{"formula": "Zr₅Ru₄In", "sg": "P4/mmm", "xc": "r2SCAN", "K0 [GPa]": 155}
{"formula": "MgSn₂PbTe₄", "sg": "P2/m", "xc": "BEEF-vdW", "K0 [GPa]": 38}
{"formula": "BeHg3S2Te2", "sg": "R3m", "case": "on the lattice of BeCd3S2Te2", "xc": "SG4", "K0 [GPa]": 56}
{"formula": "WPt₇", "sg": "I4/mmm", "xc": "MACE-MPA-0 (machine-learned potential)", "K0 [GPa]": 269}
{"formula": "cubic perovskite KOsO₃", "xc": "HSE06", "K0 [GPa]": 228}
{"formula": "FePt₃Ni₁₂", "sg": "P4/mmm", "xc": "MACE-MPA-0 (machine-learned potential)", "K0 [GPa]": 213}
{"formula": "CaZn7O8", "sg": "P3m1", "xc": "rigid-ion Morse (force field)", "K0 [GPa]": 133}
{"formula": "NbPd₇", "sg": "Fm3̄m", "case": "at 3 gigapascals", "xc": "SevenNet-l3i5 (machine-learned potential)", "K0 [GPa]": 218}